Calculated properties

At the MACE-MPA-0 (machine-learned potential) level, a substitutional Si impurity at the N site (SiN) in Al6C3N2 (space group No. 166) (sublattice concentration 1/6) shows a substitution energy of 4.73 eV.